Co4PtNi4 (I4/mmm) (-1.2% uniaxial strain along [100]) was studied in PBEsol+DMFT, where its largest lasting magnetic moment of any d shell in the paramagnetic regime equals 1.071 μB, its largest instantaneous d-electron local moment equals 1.700 μB and its quasiparticle mass enhancement 1/Z equals 2.482.